First-principles data

Task: estimate the r²SCAN result for Ge2Sb2Se5 [Cm, monoclinic] (+0.8% biaxial strain in the (010) plane).
Answer: a 12.81 Å, b 5.701 Å, c lattice constant 9.046 Å, ρ_calc 5.342 g/cm^3, nearest-neighbor distance averaged over all atoms 2.619 Å and smallest first-neighbour distance of germanium 2.526 Å

Task: estimate the PET-MAD-S 1.6 (machine-learned potential) result for NaNbS2 [P6_3/mmc, hexagonal] (-1.5% biaxial strain in the (0001) plane) (remark: without LO-TO splitting).
Answer: highest phonon wavenumber at q = 0 (without LO–TO splitting) 405 cm^-1

Task: estimate the r²SCAN result for Pb2SnNb3O9 [P-3m1, trigonal] (+0.8% biaxial strain in the (0001) plane).
Answer: out-of-plane strain normal to (0001) -1.348 %

Q: What does WC give for an isolated sheet of HfZrS4 (+6% biaxial strain in its plane)?
A: The electron effective mass is 0.53 mₑ.

Q: What does GGA-PBE give for CuBO2 [I-42d, tetragonal]?
A: The E_form is -1.4 eV/atom.

Q: What does GGA-PBE give for FeMnPdNi [Pmmm] (+2% uniaxial strain along [010], other dimensions held)?
A: The magnetization M is 1.9 μ_B/atom.

Q: What does GGA-PBEsol give for a sheet of PtTe2 (+1.5% uniaxial strain along a shortest lattice vector)?
A: The E_vac − E_VBM is 4.7 eV.

Task: estimate the GGA-PBEsol result for SnGe [Pm, monoclinic].
Answer: atomic volume 29 A^3/atom

Q: What does r²SCAN give for Pt2BeSi [Fm-3m, cubic]?
A: The atomic volume is 13 A^3/atom.

Q: What does r²SCAN give for GaAlP2 [P3m1, trigonal] (+1% uniaxial strain along [0001])?
A: The atomic volume is 21 A^3/atom.

Task: estimate the GGA-PBE result for InCu7O4 [C2/m, monoclinic].
Answer: a 6.402 Å, b 6.040 Å, c lattice constant 9.216 Å, ρ_calc 5.894 g/cm^3, nearest-neighbor distance averaged over all atoms 1.907 Å and cell angle beta (conventional cell) 99.60 °

Task: estimate the GGA-PBE result for Ba2Ag2CSe [P-6m2] (remark: without LO-TO splitting).
Answer: highest phonon wavenumber at q = 0 (without LO–TO splitting) 191 cm^-1

Q: What does r²SCAN give for Sr4Bi2PN [Amm2, orthorhombic]?
A: The atomic volume is 31 A^3/atom.

Task: estimate the PBE+D3(BJ) result for Al8P7As [Cm, monoclinic].
Answer: calculated energy band gap 0.6 eV

Task: estimate the GGA-PBE result for GdS [Fm-3m, cubic].
Answer: magnetization M 0.0 μ_B/atom

Task: estimate the PET-OMat-S (machine-learned potential) result for cubic NbN (remark: without LO-TO splitting).
Answer: highest phonon wavenumber at q = 0 (without LO–TO splitting) 329 cm^-1

Q: What does RPBE give for BaSrTi2O6 [Amm2]?
A: The calculated energy band gap is 2.3 eV.
Measurements on Ba0.5Sr0.5TiO3 (alloy, Pm-3m) find an optical gap of 3.2 eV (film, spin-coated at 8000 rpm on Si(100), annealed 850 C, reflectance Tauc plot).

Task: estimate the DFT-LDA result for litharge-type SnO (+2% biaxial strain in the (001) plane).
Answer: lowest zone-center optical phonon frequency (negative if imaginary) 109.0 cm^-1

Task: estimate the DFT-LDA result for Zr3CN [R3c, rhombohedral] (+1% biaxial strain in the (10-10) plane).
Answer: density of states N(E) averaged over approximately EF ± 0.2 eV 0.744 states/eV per atom, ΔE vs. the undeformed cell 3.126 meV/atom and mean in-plane stress σ∥ (positive = tensile) 3.486 GPa

Q: What does GGA-PBEsol give for BaSrW2O8 [I-4, tetragonal] (+2.25% biaxial strain in the (001) plane)?
A: The atomic volume is 16 A^3/atom.

Q: What does SevenNet-0 (machine-learned potential) give for PdAuAg6 [P4/mmm] (-3% uniaxial strain along [001], other dimensions held)?
A: The ΔE vs. the undeformed cell is 6.041 meV/atom and the applied uniaxial stress (σ > 0 for tension) is -3.696 GPa.

Q: What does r²SCAN give for In2TeS [Ima2, orthorhombic] (+1% uniaxial strain along [100])?
A: The ΔE vs. the undeformed cell is 0.537 meV/atom and the applied uniaxial stress (σ > 0 for tension) is 0.595 GPa.

Q: What does GGA-PBEsol give for MgZrN2 [Ima2] (remark: doubtful)?
A: The hole eff. mass (directional harmonic avg.) is 1.125 mₑ.

Q: What does GGA-PBE give for CuGaAsCl [I2_12_12_1, orthorhombic] (at 2 GPa)?
A: The atomic volume is 22 A^3/atom.